Calculations on interstitial Ru in zinc-blende AlP (F-43m) with G0W0 from r2SCAN + r2SCAN relaxation energies (remark: a lower state may be missing; less sure for a partly filled d or f shell; not converged with the cell's size; not checked against measurements) yield a (2+/+) defect level above the top of the valence band of 1.07 eV.
With ωB97M-V//ωB97X-D3(BJ), we obtain for the electron-induced heterolytic cleavage IrCl(PF3) → Ir(PF3)⁺ + Cl⁻ in the gas phase (remark: not checked against measurements) a minimum energy thermochemically required for the reaction at 0 K of 8.05 eV.